Computed values

PBEsol predicts that cubic Ba4 O1 Te3 in Pm-3m has an energy of formation of -1.68 eV per atom.
PBEsol gives cubic Ca1 Cu1 Si1 Y1 in F-43m an energy of formation of -0.38 eV per atom.